Calculated properties

a dangling bond on a Ge atom back-bonded to three Ge atoms, with F added, near the interface between GeO<sub>2</sub> and Ge(001) (1.4 angstroms inside the germanium from interface 2) was studied in HISS (remark: one site in one model; shallow levels aren't counted; a lower structure may be missing), where its stable charge across the gap of Ge equals 0.00 e.